First-principles data

With AMSET (on r2SCAN's bands), we obtain for perovskite NaSbO3 in Pnma a mobility of electrons in the photodiode of 65.1 cm²/(V s) and a mobility of holes in the photodiode of 2.8 cm²/(V s).
Calculations on PtTeBr2 in P-1 with AMSET (on HSE06's bands) yield a mobility of electrons in the photodiode of 36.9 cm²/(V s) and a mobility of holes in the photodiode of 11.4 cm²/(V s).
With AMSET (on r2SCAN's bands), we obtain for HfSi2O6 in C2/c a mobility of electrons in the photodiode of 2.4 cm²/(V s) and a mobility of holes in the photodiode of 4.6 cm²/(V s).
With AMSET (on r2SCAN's bands), we obtain for alpha-Y2Si2O7 a mobility of electrons in the photodiode of 19.1 cm²/(V s) and a mobility of holes in the photodiode of 0.6 cm²/(V s).